Compound & Space group & Theory & Remark & Energy relative to the composition-weighted average of NaCN and KCN in their Pmmn forms [meV/atom] \\
\hline
NaKC$_{2}$N$_{2}$ & C2/c & MS2 & doubtful: it includes the strain energy of another functional's geometry & -3.040 \\